Calculated properties

Within PBEsol, T1-phase NaNbO<sub>3</sub> (Cmcm) (biaxially strained by -1.5% in the (001) plane) (remark: doubtful) is found to have a hole mass (harmonic mean over directions) of 1.729 m_e.
Within PBE, LuLaTa<sub>2</sub>O<sub>8</sub> (P2) is found to have a hole mass (harmonic mean over directions) of 4.211 m_e.
Within PBEsol, Cd<sub>2</sub>As<sub>2</sub>O<sub>7</sub> (C2/m) (constrained to the Zn<sub>2</sub>As<sub>2</sub>O<sub>7</sub> lattice) is found to have a hole mass (harmonic mean over directions) of 1.512 m_e.
SnGeS<sub>2</sub> (Cmc2<sub>1</sub>) was studied in LDA, where its hole mass (harmonic mean over directions) equals 0.263 m_e.
GeSiS<sub>2</sub>Se<sub>2</sub> (C2) (+0.5% [001] uniaxial strain) was studied in LDA (remark: doubtful), where its hole mass (harmonic mean over directions) equals 0.991 m_e.
TiGeSiO<sub>6</sub> (P2) was studied in mBJ (remark: doubtful), where its hole mass (harmonic mean over directions) equals 3.284 m_e.
bütschliite K<sub>2</sub>CaC<sub>2</sub>O<sub>6</sub> (under biaxial strain of +3% in the (0001) plane, other dimensions fixed) was studied in mBJ (remark: doubtful), where its hole mass (harmonic mean over directions) equals 3.485 m_e.
Within r2SCAN, HgBr (I4/mmm) is found to have a hole mass (harmonic mean over directions) of 0.721 m_e.
Within PBEsol, rhombohedral perovskite CsGeBr<sub>3</sub> (sheared by +2.25% between the [0001] and [11-20] axes) is found to have a hole mass (harmonic mean over directions) of 0.052 m_e, an energy relative to the unstrained cell of 0.598 meV/atom and a shear stress of 0.256 GPa.
LiCu<sub>7</sub>O<sub>4</sub> (C2/m) was studied in mBJ (remark: doubtful), where its hole mass (harmonic mean over directions) equals 0.678 m_e.
MgSn3O4 (P4mm) was studied in r2SCAN (remark: doubtful), where its hole mass (harmonic mean over directions) equals 0.909 m_e.
ZrSnSSe<sub>3</sub> (P3m1) was studied in PBEsol, where its hole mass (harmonic mean over directions) equals 0.704 m_e.